Simulation summary

formula; system; functional; remark; result
cleavage of the Si–Si bond in the Si cluster model Si(OH)3-SiH3 by HF in water; 6 further explicit waters, etchant at 1 mol/L, associative path; ωB97M-V/SMD//B3LYP-D4; this method missed its lab check; "electronic energy ΔE of the prereaction complex referenced to the free reactants -51.3 kJ/mol; ΔE‡_el (separated reactants → TS1, Si-F bond formation) -22.7 kJ/mol; electronic energy of the intermediate (IM, adduct) relative to the separated-reactant asymptote -37.2 kJ/mol; electronic energy of the second transition state relative to the separated reactants (Si-Si breaks and H transfer) 3.8 kJ/mol; ΔE_elec of the product complex vs. separated reactants -178.7 kJ/mol"
Si-O bond breaking by OH⁻(aq) in SiO2 modeled as a Si(OSiH3)3-OSiH3 cluster; 3 further explicit waters, etchant at 1 mol/L, associative path; ωB97M-V/SMD//B3LYP-D4; this method missed its lab check; "electronic energy ΔE of the prereaction complex referenced to the free reactants -31.6 kJ/mol; ΔE‡_el (separated reactants → TS1, Si-O bond formation) -30.0 kJ/mol; electronic energy of the intermediate (IM, adduct) relative to the separated-reactant asymptote -96.7 kJ/mol; electronic energy of TS2 (Si-O bond cleavage) relative to the separated reactants -58.8 kJ/mol; ΔE_elec of the product complex vs. separated reactants -85.9 kJ/mol"
the aqueous cleavage of the W-O bond of WO2(OH)-OWO2OH (a cluster model of WO3) by F⁻; 3 further explicit waters, etchant at 1 mol/L, a path on which the metal first binds the new group; ωB97M-V/SMD//B3LYP-D4; "this method missed its lab check; includes the metal's uptake of water; the metal may hold too few waters; forms with a further bridge, which can be much lower, were left out"; "electronic energy ΔE of the prereaction complex referenced to the free reactants -106.4 kJ/mol; electronic energy of the first transition structure (W–F formation accompanied by H transfer) measured from the reactants at infinite separation -88.9 kJ/mol; electronic energy ΔE of intermediate 1 (bond unbroken, new ligand other than H₂O on the metal centre) with respect to the free reactants -154.4 kJ/mol; ΔE(TS2, H transfer) relative to separated reactants -119.7 kJ/mol; IM2 electronic energy vs. isolated reactants (non-water ligand added to metal, target bond unbroken) -129.2 kJ/mol; electronic energy of the third transition state (W–O bond breaking) with respect to the separated reactants -111.1 kJ/mol"
Si–O bond-breaking reaction in the etching of SiO2 by aqueous OH⁻ with N(CH3)4⁺, modeled by the Si(OSiH3)2(OH)-OSiH3 cluster; 3 further explicit waters, etchant at 1 mol/L, its parts already together, associative path; ωB97M-V/SMD//B3LYP-D4; this method missed its lab check; "electronic energy ΔE of the prereaction complex referenced to the free reactants -96.8 kJ/mol; electronic energy of the first transition structure (Si–O formation accompanied by H transfer) measured from the reactants at infinite separation -44.7 kJ/mol; electronic energy of the intermediate (IM, adduct) relative to the separated-reactant asymptote -102.4 kJ/mol; electronic energy of TS2 (Si-O bond cleavage) relative to the separated reactants -70.7 kJ/mol; ΔE_elec of the product complex vs. separated reactants -96.4 kJ/mol"
aqueous cleavage of the Si-N bond of Si(OSi(OH)3)(OH)2-NHSiH3 (a cluster model of nitride with silica on it) by HF; 3 further explicit waters, etchant at 1 mol/L, associative path; ωB97M-V/SMD//B3LYP-D4; this method missed its lab check; "electronic energy ΔE of the prereaction complex referenced to the free reactants -54.2 kJ/mol; ΔE‡_el (separated reactants → TS1, Si-F bond formation) -41.0 kJ/mol; electronic energy of the intermediate (IM, adduct) relative to the separated-reactant asymptote -100.8 kJ/mol; electronic energy of TS2 (Si-N bond cleavage) relative to the separated reactants -81.0 kJ/mol; ΔE_elec of the product complex vs. separated reactants -104.7 kJ/mol"
Si–Sn oxidation by H2O2(aq) in SiGeSn modeled as the SiH2(OH)-SnH3 cluster; 3 further explicit waters, etchant at 1 mol/L, multistep oxidation; ωB97M-V/SMD//B3LYP-D4; this method missed its lab check; "electronic energy ΔE of the prereaction complex referenced to the free reactants -31.2 kJ/mol; electronic energy of the first transition state relative to the separated reactants (Si-O forms, Si-Sn breaks and H transfer) 19.8 kJ/mol; electronic energy of the post-cleavage intermediate (new group on the central atom) minus the sum of the electronic energies of the isolated reactants -1.2 kJ/mol; electronic energy of the second transition state relative to the separated reactants (Sn-O forms, O-O breaks and H transfer) 28.4 kJ/mol; ΔE_elec of the product complex vs. separated reactants -503.1 kJ/mol"
In-O bond breaking by HF2⁻(aq) in In2O3 modeled as an In(OH)2(H2O)-OIn(OH)2(H2O) cluster; 3 further explicit waters, etchant at 1 mol/L, a path on which the metal first binds the new group; ωB97M-V/SMD//B3LYP-D4; "this method missed its lab check; includes the metal's uptake of water; the metal may hold too few waters; forms with a further bridge, which can be much lower, were left out"; "electronic energy ΔE of the prereaction complex referenced to the free reactants -115.3 kJ/mol; ΔE‡_el (separated reactants → TS1, In-F bond formation) -111.3 kJ/mol; electronic energy ΔE of intermediate 1 (bond unbroken, new ligand other than H₂O on the metal centre) with respect to the free reactants -157.5 kJ/mol; ΔE‡_elec (separated reactants → TS2, In–F bond formation) -135.5 kJ/mol; IM2 electronic energy vs. isolated reactants (non-water ligand added to metal, target bond unbroken) -171.5 kJ/mol; electronic energy of the third transition state (In–O bond breaking) with respect to the separated reactants -130.3 kJ/mol"
Si-Ge bond breaking by HF2⁻(aq) in SiGe modeled as a SiH(GeH3)(OH)-GeH3 cluster; 3 further explicit waters, etchant at 1 mol/L, associative path; ωB97M-V/SMD//B3LYP-D4; this method missed its lab check; "electronic energy ΔE of the prereaction complex referenced to the free reactants -40.3 kJ/mol; ΔE‡_el (separated reactants → TS1, Si-F bond formation) -17.3 kJ/mol; relative electronic energy of the first intermediate (adduct, separated reactants = 0) -27.7 kJ/mol; electronic energy of TS2 (Si-Ge bond cleavage) relative to the separated reactants -18.7 kJ/mol; relative electronic energy of the second intermediate (bond cleaved, new group at the center, separated reactants set to zero) -20.1 kJ/mol; electronic energy at the third saddle point (forming Si···F bond) with the separated reactants taken as zero -11.9 kJ/mol"
Ge–Ge bond scission by HF2⁻ in water for the germanium model cluster GeH(GeH3)2–GeH3; 3 further explicit waters, etchant at 1 mol/L, direct path with no adduct; ωB97M-V/SMD//B3LYP-D4; this method missed its lab check; "electronic energy ΔE of the prereaction complex referenced to the free reactants -26.1 kJ/mol; electronic energy of the transition state relative to the separated reactants (Ge-F forms, Ge-Ge breaks and H transfer) 101.7 kJ/mol; ΔE_elec of the product complex vs. separated reactants -12.7 kJ/mol"
H2PO4⁻-mediated Si–N bond breaking in the Si(NH2)3-N(SiH3)2 cluster model of silicon nitride in water; 3 further explicit waters, etchant at 1 mol/L, associative path; ωB97M-V/SMD//B3LYP-D4; this method missed its lab check; "electronic energy ΔE of the prereaction complex referenced to the free reactants -47.7 kJ/mol; ΔE‡_el (separated reactants → TS1, Si-O bond formation) -38.2 kJ/mol; relative electronic energy of the first intermediate (adduct, separated reactants = 0) -91.9 kJ/mol; ΔE(TS2, H transfer) relative to separated reactants -39.4 kJ/mol; E_elec rel. to isolated reactants (2nd intermediate, adduct) -60.0 kJ/mol; electronic energy of the third transition state (Si–N bond breaking) with respect to the separated reactants -51.2 kJ/mol"
cleavage of the Si–O bond in the Ti silicate model cluster Si(OH)3-OTi(OH)3 by aqueous HF; 3 further explicit waters, etchant at 1 mol/L, associative path; ωB97M-V/SMD//B3LYP-D4; "this method missed its lab check; includes the metal's uptake of water; the metal may hold too few waters; forms with a further bridge, which can be much lower, were left out"; "electronic energy ΔE of the prereaction complex referenced to the free reactants -57.6 kJ/mol; ΔE‡_el (separated reactants → TS1, Si-F bond formation) -23.8 kJ/mol; relative electronic energy of the first intermediate (adduct, separated reactants = 0) -52.2 kJ/mol; ΔE(TS2, H transfer) relative to separated reactants -21.4 kJ/mol; E_elec rel. to isolated reactants (2nd intermediate, adduct) -34.8 kJ/mol; electronic energy of the third transition state (Si–O bond breaking) with respect to the separated reactants -28.9 kJ/mol"
SiH(SiH3)2–Br + HF reaction in water (Si–Br cleavage, cluster model of Si following a halogen etch); 3 further explicit waters, etchant at 1 mol/L, direct path with no adduct; ωB97M-V/SMD//B3LYP-D4; this method missed its lab check; "electronic energy ΔE of the prereaction complex referenced to the free reactants -22.2 kJ/mol; electronic energy of the transition state relative to the separated reactants (Si-F forms, Si-Br breaks and 2 H transfers) -18.2 kJ/mol; ΔE_elec of the product complex vs. separated reactants -75.1 kJ/mol"